Q: What does hybrid DFT (HSE06) give for the (101) surface of Mg4FeRh5 (space group P4/mmm) (6.0 Å film)?
A: The electronic density of states near the Fermi level (within about 0.2 eV) is 0.275 states/eV per atom, the DOS spin polarization near EF is -17.11 % and the largest single-site spin moment (m_max) is 3.709 μ_B.

Q: What does DFT (r2SCAN) give for a (100)-oriented surface of tetragonal As2Np (space group P4/nmm) (film 9.8 angstroms in thickness)?
A: The magnetization M is 1.01 μ_B/atom.

Task: estimate the DFT (PBEsol) result for silicon on the carbon site in cubic C6Cr23 (space group Fm-3m) (1/6 substitution).
Answer: substitution energy 1.89 eV

Task: estimate the TM result for a (101) film of CaCl2 (about 14 Å thick, with I for the outermost Cl).
Answer: ionization potential (IP) 6.50 eV

Q: What does r2SCAN+SOC give for a neutral platinum vacancy (4-fold site) in tetragonal Ca2Pt3RuSi4 (space group P-4m2) (40-atom host supercell)?
A: The electronic density of states near the Fermi level (within about 0.4 eV) is 0.407 states/eV per atom.

Task: estimate the DFT (r2SCAN) result for a neutral Rb-on-La antisite in Rb2LaBiSe4 (space group P2/m) (32-atom cell) (remark: doubtful: the moment doesn't fit the electron count, so bands are partly filled on this k-mesh).
Answer: net spin magnetic moment per cell 1.745 μ_B and largest single-site spin moment (m_max) 0.101 μ_B

Q: What does hybrid DFT (HSE06) give for a (100)-oriented surface of orthorhombic Ir5Pt (space group Cmmm) (film 5.8 angstroms in thickness)?
A: The electronic density of states near the Fermi level (within about 0.2 eV) is 0.992 states/eV per atom.

Task: estimate the hybrid DFT (HSE06) result for rhombohedral AsInTeZn (space group R3m).
Answer: cell volume per atom 28.8 Å^3/atom

Q: What does r2SCAN+SOC give for the (101) surface of Nb4GaGe (space group P4/mcc) (10.0 Å film)?
A: The electronic density of states near the Fermi level (within about 0.2 eV) is 0.733 states/eV per atom.

Q: What does hybrid DFT (HSE06) give for Ga substituting for Si (site 1 of 4) in Ge5Si4C (space group Imm2) (1 in 20) (remark: doubtful: it includes the strain energy of another functional's geometry)?
A: The substitution energy is 0.15 eV.

Q: What does DFT (r2SCAN) give for Se substituting for Br (next to 2 Ca and 1 Mn) in a sheet of Ca2MnBr6 (1 in 18) (remark: doubtful)?
A: The E_vac − E_CBM is 5.86 eV.

Q: What does MACE-MPA-0+D3(BJ) (machine-learned potential) give for zinc on the indium site in tetragonal ordered InP0.25As0.5Sb0.25 (space group I-42m) (1/16 substitution)?
A: The substitution energy is 0.02 eV.

Task: estimate the DD-r2SCANH result for molybdenum on the silicon site in orthorhombic MgN2Si (space group Pna2_1) (1/8 substitution) (remark: doubtful).
Answer: calculated largest energy gap near the Fermi level 3.373 eV
In the lab, undoped MgN2Si (Pna21) shows a band gap of 5.6 eV (X-ray emission and absorption).

Q: What does hybrid DFT (HSE06) give for indium on the germanium site in orthorhombic Cu2GeS3 (space group Imm2) (1/5 substitution)?
A: The electronic density of states near the Fermi level (within about 0.4 eV) is 0.158 states/eV per atom.

Q: What does hybrid DFT (HSE06) give for a (11-20)-oriented surface of trigonal BaGeIn (space group P3m1) (film 11.4 angstroms in thickness)?
A: The calculated band gap Eg is 0.00 eV.

Task: estimate the hybrid DFT (HSE06) result for a (110)-oriented surface of monoclinic Ba8Ga2Zn (space group C2/m) (film 16.4 angstroms in thickness) (remark: doubtful: it includes the strain energy of another functional's geometry).
Answer: E_surf 0.39 J/m^2